Simulation summary

KCu3Ni3Sc(P2O7)4 (space group P2); r2SCAN+U; modulus of rigidity (G) 56 GPa; Young's modulus 145 GPa
CsAc₃Sb₂S₂ (space group R-3m); r2SCAN+rVV10; modulus of rigidity (G) 24 GPa; Young's modulus 60 GPa
Li2SiSe3 (space group Cmc21); r2SCAN+rVV10; modulus of rigidity (G) 14 GPa; Young's modulus 36 GPa
CsOs₁₆Si₁₄Sb₂ (space group I4/mmm); r2SCAN; modulus of rigidity (G) 78 GPa; Young's modulus 196 GPa
Pd5As (space group C2/m); r2SCAN; modulus of rigidity (G) 46 GPa; Young's modulus 125 GPa
GeSi₁₁C₁₂ (space group Pm); r2SCAN+rVV10; modulus of rigidity (G) 197 GPa; Young's modulus 459 GPa
TiWO₅ (space group P4/n); r2SCAN; modulus of rigidity (G) 39 GPa; Young's modulus 84 GPa
Cs2PbHf2O6 (space group I4/mmm); r2SCAN; modulus of rigidity (G) 31 GPa; Young's modulus 80 GPa
Ca₃MoO₆ (space group R-3); r2SCAN+U; modulus of rigidity (G) 52 GPa; Young's modulus 135 GPa
Hf₂GeSiO₈ (space group I-4m2); r2SCAN; modulus of rigidity (G) 104 GPa; Young's modulus 270 GPa
Pd₁₇Tl₇ (space group P4/mmm); r2SCAN; modulus of rigidity (G) 37 GPa; Young's modulus 102 GPa
Pt₄In₃Ge₄ (space group R-3m); LDA; modulus of rigidity (G) 26 GPa; Young's modulus 74 GPa
MgIn₃Te₄ (space group Pm-3m); r2SCAN; modulus of rigidity (G) 21 GPa; Young's modulus 54 GPa
Na₇CuGa₈Si₁₆O₄₈ (space group C2); r2SCAN; modulus of rigidity (G) 72 GPa; Young's modulus 183 GPa
AuCrO₂ (space group R-3m); r2SCAN; modulus of rigidity (G) 62 GPa; Young's modulus 166 GPa
PbBiCuO2Se (space group P4/nmm); r2SCAN+rVV10; modulus of rigidity (G) 29 GPa; Young's modulus 72 GPa
Sc₄Fe₃Co (space group P4/nmm); r2SCAN; modulus of rigidity (G) 52 GPa; Young's modulus 130 GPa
La3Al2B3O12 (space group Ia-3d); r2SCAN; modulus of rigidity (G) 108 GPa; Young's modulus 276 GPa
Ba₇NiFe₈As₁₆O₄₄ (space group Pm); r2SCAN+U; modulus of rigidity (G) 33 GPa; Young's modulus 84 GPa
NiCoCrNbO₆ (space group R-3); r2SCAN+rVV10; modulus of rigidity (G) 80 GPa; Young's modulus 212 GPa
ScAlN2 (space group Pna21); r2SCAN+rVV10; modulus of rigidity (G) 65 GPa; Young's modulus 171 GPa
Y2NH3 (space group I-42d); r2SCAN; modulus of rigidity (G) 56 GPa; Young's modulus 138 GPa
MgHf₁₂PbGe₄C₆ (space group P-6); r2SCAN; modulus of rigidity (G) 99 GPa; Young's modulus 241 GPa
PdSi9 (space group P-3m1); r2SCAN; modulus of rigidity (G) 61 GPa; Young's modulus 153 GPa